| crystal | space group | system | theory | remark | result |
|---|---|---|---|---|---|
| Nb1 Ni1 Te5 | No. 63 | structure optimized with r2SCAN, axes chosen so that c > b > a | PBEsol + Boltzmann transport with a constant relaxation time | the same calculation in r2SCAN missed its lab check on Hall coefficients for a constant mean free path; without dispersion, so weakly bound layers or chains may lie too far apart; a component's sign depends on the scattering that is assumed; so anisotropic that a polycrystal's value can lie far from the mean | ordinary weak-field Hall coefficient at 295 K (negative if electron-like) (field along a) -26.7 ×10⁻¹⁰ m³/C; ordinary weak-field Hall coefficient at 295 K (negative if electron-like) (field along b) 4.52 ×10⁻¹⁰ m³/C; ordinary weak-field Hall coefficient at 295 K (negative if electron-like) (field along c) -1.41 ×10⁻¹⁰ m³/C; ordinary weak-field Hall coefficient at 295 K (negative if electron-like) (averaged over directions) -7.85 ×10⁻¹⁰ m³/C |
| Fe2P-type Pt2Ge | - | r2SCAN-optimized geometry | r²SCAN + Boltzmann transport with a constant relaxation time | this method missed its lab check on Hall coefficients for a constant mean free path; the mean Hall coefficient's sign depends on the scattering that is assumed | ordinary weak-field Hall coefficient at 295 K (negative if electron-like) (field along a) 2.61 ×10⁻¹⁰ m³/C; ordinary weak-field Hall coefficient at 295 K (negative if electron-like) (field along c) -6.02 ×10⁻¹⁰ m³/C; ordinary weak-field Hall coefficient at 295 K (negative if electron-like) (averaged over directions) -0.266 ×10⁻¹⁰ m³/C |
| C4 Ru1 Sc3 | No. 12 | structure optimized with r2SCAN, axes chosen so that a > c > b | HSE06 + Boltzmann transport with a constant mean free path | the same calculation in r2SCAN missed its lab check; the mean Hall coefficient's sign depends on the scattering that is assumed; so anisotropic that a polycrystal's value can lie far from the mean | ordinary weak-field Hall coefficient at 295 K (negative if electron-like) (averaged over directions) -5.41 ×10⁻¹⁰ m³/C |
| LaNi5P3 | Cmcm | r2SCAN structure, axes a < c < b | LAK + Boltzmann transport with a constant relaxation time | the same calculation in r2SCAN missed its lab check on Hall coefficients for a constant mean free path | ordinary weak-field Hall coefficient at 295 K (negative if electron-like) (field along a) 3.37 ×10⁻¹⁰ m³/C; ordinary weak-field Hall coefficient at 295 K (negative if electron-like) (field along b) 0.076 ×10⁻¹⁰ m³/C; ordinary weak-field Hall coefficient at 295 K (negative if electron-like) (field along c) 3.20 ×10⁻¹⁰ m³/C; ordinary weak-field Hall coefficient at 295 K (negative if electron-like) (averaged over directions) 2.22 ×10⁻¹⁰ m³/C |
| Nb5Ga3 | I4/mcm | r2SCAN structure | r²SCAN + Boltzmann transport with a constant relaxation time | this method missed its lab check on Hall coefficients for a constant mean free path; a component's sign depends on the scattering that is assumed; may not be converged; so anisotropic that a polycrystal's value can lie far from the mean | ordinary weak-field Hall coefficient at 295 K (negative if electron-like) (field along a) 3.29 ×10⁻¹⁰ m³/C; ordinary weak-field Hall coefficient at 295 K (negative if electron-like) (field along c) 0.796 ×10⁻¹⁰ m³/C; ordinary weak-field Hall coefficient at 295 K (negative if electron-like) (averaged over directions) 2.46 ×10⁻¹⁰ m³/C |
| La1 P12 Ru4 | No. 204 | r2SCAN-optimized geometry | r²SCAN + Boltzmann transport with a constant mean free path | this method missed its lab check | ordinary weak-field Hall coefficient at 295 K (negative if electron-like) 1.97 ×10⁻¹⁰ m³/C |
| D022 VNi3 | - | r2SCAN-optimized geometry | HSE06 + Boltzmann transport with a constant relaxation time | the same calculation in r2SCAN missed its lab check on Hall coefficients for a constant mean free path; a component's sign depends on the scattering that is assumed | ordinary weak-field Hall coefficient at 295 K (negative if electron-like) (field along a) 1.30 ×10⁻¹⁰ m³/C; ordinary weak-field Hall coefficient at 295 K (negative if electron-like) (field along c) 3.25 ×10⁻¹⁰ m³/C; ordinary weak-field Hall coefficient at 295 K (negative if electron-like) (averaged over directions) 1.95 ×10⁻¹⁰ m³/C |
| As1 Ti1 | No. 194 | r2SCAN-optimized geometry | r²SCAN with spin–orbit coupling + Boltzmann transport with a constant relaxation time | the same calculation in r2SCAN missed its lab check on Hall coefficients for a constant mean free path | ordinary weak-field Hall coefficient at 295 K (negative if electron-like) (field along a) -1.20 ×10⁻¹⁰ m³/C; ordinary weak-field Hall coefficient at 295 K (negative if electron-like) (field along c) -1.43 ×10⁻¹⁰ m³/C; ordinary weak-field Hall coefficient at 295 K (negative if electron-like) (averaged over directions) -1.28 ×10⁻¹⁰ m³/C |
| Ca3 Ge4 Ir4 | No. 217 | r2SCAN-optimized geometry | PBEsol + Boltzmann transport with a constant mean free path | the same calculation in r2SCAN missed its lab check | ordinary weak-field Hall coefficient at 295 K (negative if electron-like) -2.34 ×10⁻¹⁰ m³/C |
| Pt2CuAl | P4/mmm | - | RPBE + Boltzmann transport with electron-phonon scattering | the same calculation in r2SCAN missed its lab check on Hall coefficients for a constant mean free path | ordinary weak-field Hall coefficient at 295 K (negative if electron-like) (field along a) 4.20 ×10⁻¹⁰ m³/C; ordinary weak-field Hall coefficient at 295 K (negative if electron-like) (field along c) 11.3 ×10⁻¹⁰ m³/C; ordinary weak-field Hall coefficient at 295 K (negative if electron-like) (averaged over directions) 6.57 ×10⁻¹⁰ m³/C; phonon-limited Hall mobility at 295 K (from the means over directions) 52 cm²/(V s) |
| B1 La1 Ni4 | No. 191 | r2SCAN-optimized geometry | HSE06 + Boltzmann transport with a constant relaxation time | the same calculation in r2SCAN missed its lab check on Hall coefficients for a constant mean free path; so anisotropic that a polycrystal's value can lie far from the mean | ordinary weak-field Hall coefficient at 295 K (negative if electron-like) (field along a) 3.28 ×10⁻¹⁰ m³/C; ordinary weak-field Hall coefficient at 295 K (negative if electron-like) (field along c) 8.19 ×10⁻¹⁰ m³/C; ordinary weak-field Hall coefficient at 295 K (negative if electron-like) (averaged over directions) 4.91 ×10⁻¹⁰ m³/C |
| La7 Ni3 | No. 186 | r2SCAN-optimized geometry | HSE06 + Boltzmann transport with a constant mean free path | the same calculation in r2SCAN missed its lab check | ordinary weak-field Hall coefficient at 295 K (negative if electron-like) (field along a) 3.81 ×10⁻¹⁰ m³/C; ordinary weak-field Hall coefficient at 295 K (negative if electron-like) (field along c) -13.7 ×10⁻¹⁰ m³/C; ordinary weak-field Hall coefficient at 295 K (negative if electron-like) (averaged over directions) -2.01 ×10⁻¹⁰ m³/C |
| Ag4 Lu1 | No. 87 | r2SCAN-optimized geometry | r²SCAN with spin–orbit coupling + Boltzmann transport with a constant relaxation time | the same calculation in r2SCAN missed its lab check on Hall coefficients for a constant mean free path; a component's sign depends on the scattering that is assumed | ordinary weak-field Hall coefficient at 295 K (negative if electron-like) (field along a) 1.04 ×10⁻¹⁰ m³/C; ordinary weak-field Hall coefficient at 295 K (negative if electron-like) (field along c) -1.13 ×10⁻¹⁰ m³/C; ordinary weak-field Hall coefficient at 295 K (negative if electron-like) (averaged over directions) 0.320 ×10⁻¹⁰ m³/C |
| B2 C1 Lu1 | No. 55 | after r2SCAN structural relaxation, unit cell with c < a < b | r²SCAN + Boltzmann transport with a constant relaxation time | this method missed its lab check on Hall coefficients for a constant mean free path; so anisotropic that a polycrystal's value can lie far from the mean | ordinary weak-field Hall coefficient at 295 K (negative if electron-like) (field along a) -0.671 ×10⁻¹⁰ m³/C; ordinary weak-field Hall coefficient at 295 K (negative if electron-like) (field along b) 2.16 ×10⁻¹⁰ m³/C; ordinary weak-field Hall coefficient at 295 K (negative if electron-like) (field along c) 3.53 ×10⁻¹⁰ m³/C; ordinary weak-field Hall coefficient at 295 K (negative if electron-like) (averaged over directions) 1.68 ×10⁻¹⁰ m³/C |
| HfRhGe | P-62m | r2SCAN structure | PBEsol + Boltzmann transport with a constant relaxation time | the same calculation in r2SCAN missed its lab check on Hall coefficients for a constant mean free path | ordinary weak-field Hall coefficient at 295 K (negative if electron-like) (field along a) 2.00 ×10⁻¹⁰ m³/C; ordinary weak-field Hall coefficient at 295 K (negative if electron-like) (field along c) 4.68 ×10⁻¹⁰ m³/C; ordinary weak-field Hall coefficient at 295 K (negative if electron-like) (averaged over directions) 2.89 ×10⁻¹⁰ m³/C |
| B2 C2 La1 | No. 127 | r2SCAN-optimized geometry | r²SCAN with spin–orbit coupling + Boltzmann transport with a constant relaxation time | the same calculation in r2SCAN missed its lab check on Hall coefficients for a constant mean free path | ordinary weak-field Hall coefficient at 295 K (negative if electron-like) (field along a) -2.51 ×10⁻¹⁰ m³/C; ordinary weak-field Hall coefficient at 295 K (negative if electron-like) (field along c) -3.37 ×10⁻¹⁰ m³/C; ordinary weak-field Hall coefficient at 295 K (negative if electron-like) (averaged over directions) -2.79 ×10⁻¹⁰ m³/C |
| Ni2VAl | Fm-3m | r2SCAN structure | HSE06 + Boltzmann transport with a constant relaxation time | the same calculation in r2SCAN missed its lab check on Hall coefficients for a constant mean free path; the lattice has imaginary phonons at 295 K in one or more functionals | ordinary weak-field Hall coefficient at 295 K (negative if electron-like) 1.46 ×10⁻¹⁰ m³/C |
| La2BiO2 | I4/mmm | r2SCAN structure | r²SCAN with spin–orbit coupling + Boltzmann transport with a constant relaxation time | the same calculation in r2SCAN missed its lab check on Hall coefficients for a constant mean free path; so anisotropic that a polycrystal's value can lie far from the mean; numerically unsure, as it hardly conducts in one direction | ordinary weak-field Hall coefficient at 295 K (negative if electron-like) (field along a) 13.9 ×10⁻¹⁰ m³/C; ordinary weak-field Hall coefficient at 295 K (negative if electron-like) (field along c) -2.49 ×10⁻¹⁰ m³/C; ordinary weak-field Hall coefficient at 295 K (negative if electron-like) (averaged over directions) 8.46 ×10⁻¹⁰ m³/C |
| Na5 Sn2 | No. 166 | r2SCAN-optimized geometry | r²SCAN + Boltzmann transport with a constant relaxation time | this method missed its lab check on Hall coefficients for a constant mean free path; a component's sign depends on the scattering that is assumed | ordinary weak-field Hall coefficient at 295 K (negative if electron-like) (field along a) 15.0 ×10⁻¹⁰ m³/C; ordinary weak-field Hall coefficient at 295 K (negative if electron-like) (field along c) 3.27 ×10⁻¹⁰ m³/C; ordinary weak-field Hall coefficient at 295 K (negative if electron-like) (averaged over directions) 11.1 ×10⁻¹⁰ m³/C |
| As1 Si1 Ta1 | No. 129 | r2SCAN-optimized geometry | LAK + Boltzmann transport with a constant mean free path | the same calculation in r2SCAN missed its lab check; the mean Hall coefficient's sign depends on the scattering that is assumed | ordinary weak-field Hall coefficient at 295 K (negative if electron-like) (field along a) 0.394 ×10⁻¹⁰ m³/C; ordinary weak-field Hall coefficient at 295 K (negative if electron-like) (field along c) 9.55 ×10⁻¹⁰ m³/C; ordinary weak-field Hall coefficient at 295 K (negative if electron-like) (averaged over directions) 3.45 ×10⁻¹⁰ m³/C |
| Ba1 Cu1 Sb1 | No. 194 | r2SCAN-optimized geometry | r²SCAN with spin–orbit coupling + Boltzmann transport with a constant relaxation time | the same calculation in r2SCAN missed its lab check on Hall coefficients for a constant mean free path; without dispersion, so weakly bound layers or chains may lie too far apart; its Fermi surface is small, so slight doping could change this greatly; it has a gap, or nearly one, in some functional, so may be no metal; the mean Hall coefficient's sign depends on the scattering that is assumed; so anisotropic that a polycrystal's value can lie far from the mean | ordinary weak-field Hall coefficient at 295 K (negative if electron-like) (field along a) 176 ×10⁻¹⁰ m³/C; ordinary weak-field Hall coefficient at 295 K (negative if electron-like) (field along c) 432 ×10⁻¹⁰ m³/C; ordinary weak-field Hall coefficient at 295 K (negative if electron-like) (averaged over directions) 261 ×10⁻¹⁰ m³/C |
| rutile-type OsO2 | - | r2SCAN-optimized geometry | r²SCAN with spin–orbit coupling + Boltzmann transport with a constant mean free path | the same calculation in r2SCAN missed its lab check; a component's sign depends on the scattering that is assumed | ordinary weak-field Hall coefficient at 295 K (negative if electron-like) (field along a) 3.48 ×10⁻¹⁰ m³/C; ordinary weak-field Hall coefficient at 295 K (negative if electron-like) (field along c) 1.01 ×10⁻¹⁰ m³/C; ordinary weak-field Hall coefficient at 295 K (negative if electron-like) (averaged over directions) 2.66 ×10⁻¹⁰ m³/C |
| Ba1 Mo3 Se3 | No. 176 | r2SCAN-optimized geometry | r²SCAN with spin–orbit coupling + Boltzmann transport with a constant mean free path | the same calculation in r2SCAN missed its lab check; the mean Hall coefficient's sign depends on the scattering that is assumed; may not be converged; so anisotropic that a polycrystal's value can lie far from the mean | ordinary weak-field Hall coefficient at 295 K (negative if electron-like) (field along a) -7.35 ×10⁻¹⁰ m³/C; ordinary weak-field Hall coefficient at 295 K (negative if electron-like) (field along c) -18.2 ×10⁻¹⁰ m³/C; ordinary weak-field Hall coefficient at 295 K (negative if electron-like) (averaged over directions) -11.0 ×10⁻¹⁰ m³/C |
| As1 Pd5 | No. 12 | structure optimized with r2SCAN, axes chosen so that c > b > a | HSE06 + Boltzmann transport with a constant relaxation time | the same calculation in r2SCAN missed its lab check on Hall coefficients for a constant mean free path | ordinary weak-field Hall coefficient at 295 K (negative if electron-like) (averaged over directions) -1.05 ×10⁻¹⁰ m³/C |
| Ag2 Ba1 | No. 191 | r2SCAN-optimized geometry | HSE06 + Boltzmann transport with a constant mean free path | the same calculation in r2SCAN missed its lab check | ordinary weak-field Hall coefficient at 295 K (negative if electron-like) (field along a) -7.63 ×10⁻¹⁰ m³/C; ordinary weak-field Hall coefficient at 295 K (negative if electron-like) (field along c) -6.74 ×10⁻¹⁰ m³/C; ordinary weak-field Hall coefficient at 295 K (negative if electron-like) (averaged over directions) -7.33 ×10⁻¹⁰ m³/C |
| Y3Pd2Si3 | Cmcm | r2SCAN structure, axes a < b < c | LAK + Boltzmann transport with a constant mean free path | the same calculation in r2SCAN missed its lab check; so anisotropic that a polycrystal's value can lie far from the mean | ordinary weak-field Hall coefficient at 295 K (negative if electron-like) (field along a) -3.11 ×10⁻¹⁰ m³/C; ordinary weak-field Hall coefficient at 295 K (negative if electron-like) (field along b) 8.18 ×10⁻¹⁰ m³/C; ordinary weak-field Hall coefficient at 295 K (negative if electron-like) (field along c) 8.46 ×10⁻¹⁰ m³/C; ordinary weak-field Hall coefficient at 295 K (negative if electron-like) (averaged over directions) 4.51 ×10⁻¹⁰ m³/C |
| B2 Lu1 Os1 | No. 62 | r2SCAN cell and atomic positions, with c > a > b | HSE06 + Boltzmann transport with a constant mean free path | the same calculation in r2SCAN missed its lab check; a component's sign depends on the scattering that is assumed | ordinary weak-field Hall coefficient at 295 K (negative if electron-like) (field along a) -21.5 ×10⁻¹⁰ m³/C; ordinary weak-field Hall coefficient at 295 K (negative if electron-like) (field along b) 16.2 ×10⁻¹⁰ m³/C; ordinary weak-field Hall coefficient at 295 K (negative if electron-like) (field along c) 7.76 ×10⁻¹⁰ m³/C; ordinary weak-field Hall coefficient at 295 K (negative if electron-like) (averaged over directions) 0.832 ×10⁻¹⁰ m³/C |
| cubic TaC | - | - | RPBE + Boltzmann transport with electron-phonon scattering | the same calculation in r2SCAN missed its lab check on Hall coefficients for a constant mean free path; the phonons aren't converged | ordinary weak-field Hall coefficient at 295 K (negative if electron-like) -1.05 ×10⁻¹⁰ m³/C; phonon-limited Hall mobility at 295 K 5.7 cm²/(V s) |
| TiSi2-type TiGe2 | - | structure optimized with r2SCAN, axes chosen so that c > b > a | r²SCAN + Boltzmann transport with a constant mean free path | this method missed its lab check; the mean Hall coefficient's sign depends on the scattering that is assumed | ordinary weak-field Hall coefficient at 295 K (negative if electron-like) (field along a) 2.26 ×10⁻¹⁰ m³/C; ordinary weak-field Hall coefficient at 295 K (negative if electron-like) (field along b) 1.76 ×10⁻¹⁰ m³/C; ordinary weak-field Hall coefficient at 295 K (negative if electron-like) (field along c) 0.968 ×10⁻¹⁰ m³/C; ordinary weak-field Hall coefficient at 295 K (negative if electron-like) (averaged over directions) 1.66 ×10⁻¹⁰ m³/C |
| cubic Laves phase Al2La | Fd-3m | r2SCAN structure | r²SCAN with spin–orbit coupling + Boltzmann transport with a constant mean free path | the same calculation in r2SCAN missed its lab check | ordinary weak-field Hall coefficient at 295 K (negative if electron-like) 3.72 ×10⁻¹⁰ m³/C |
| Na1 Tl1 | No. 194 | r2SCAN-optimized geometry | r²SCAN + Boltzmann transport with a constant mean free path | this method missed its lab check; so anisotropic that a polycrystal's value can lie far from the mean | ordinary weak-field Hall coefficient at 295 K (negative if electron-like) (field along a) -103 ×10⁻¹⁰ m³/C; ordinary weak-field Hall coefficient at 295 K (negative if electron-like) (field along c) -18.6 ×10⁻¹⁰ m³/C; ordinary weak-field Hall coefficient at 295 K (negative if electron-like) (averaged over directions) -74.5 ×10⁻¹⁰ m³/C |
| B2 ScAl | - | r2SCAN-optimized geometry | PBEsol + Boltzmann transport with a constant mean free path | the same calculation in r2SCAN missed its lab check | ordinary weak-field Hall coefficient at 295 K (negative if electron-like) -0.888 ×10⁻¹⁰ m³/C |